amorphous SiO2 terminated with free OH groups at 1.4 per nm², etch step (*O)3Si(OH) + HF(g) + HF(g) → (*O)2SiF(OH) + *OH + HF(g) (HF breaking the Si-O back bond, with a second HF as the proton's relay), at the Si that starts bonded to O at 1.62, O at 1.64, O at 1.64 and O at 1.66 Å, whose 1.66 Å bond breaks, 1.45 nm² cell
functional: r²SCAN+rVV10
remark: one patch of a glass that a learned potential made; one site of one small amorphous model; other bonds change too; the surface is metastable, as it has a lower form
newly formed Si–F bond distance in the product state: 1.59 Å
newly formed O–H bond distance in the product state: 0.96 Å